Computed values

We ran LDA on lanthanum- and potassium-codoped perovskite SrHfO3, 1 La and 1 K for Sr per 8 formula units (lowest-energy ordering sampled, stress-free Pm structure, pseudocubic axes labeled so that a ≤ b ≤ c) (remark: not checked against measurements; includes local shifts around the defects) and found that its mean Hf polar displacement ⟨ua⟩ is 0.000 Å, its mean polar off-centring of hafnium along the b axis is 0.008 Å, its average Hf polar off-centering along c is 0.016 Å and its ionic polarization P_ion (nominal charges) is 4.3 μC cm⁻².
When perovskite SrHfO3 with 1 W for Hf and 1 Sr vacancy in 8 formula units (lowest arrangement found, stress-free, space group P1, pseudocubic axes a ≤ b ≤ c) is calculated with PBEsol (remark: not checked against measurements; includes local shifts around the defects), the mean Hf polar displacement ⟨ua⟩ is 0.012 Å, the mean polar off-centring of hafnium along the b axis is 0.012 Å and the average Hf polar off-centering along c is 0.033 Å.